| compound | system | functional | remark | W 4f7/2 binding energy (referenced to the Fermi level, calibrated to one measured line) [eV] | XPS chemical shift of W 4f7/2 from the substrate component [eV] |
|---|---|---|---|---|---|
| bare W(110) | surface W atom (bonded to 10 W, and to 2 C and Hf of the adsorbate; 0.3 Å above the adsorbate-free surface's top heavy atom) beside intact adsorbed HfCp(NMe2)3, coverage 0.88 per nm² | RPBE ΔSCF on r²SCAN+rVV10 geometries | its lab check passed, but had no case like this; partly dissociated, with a bond stretched by over 18% | 31.58 | 0.19 |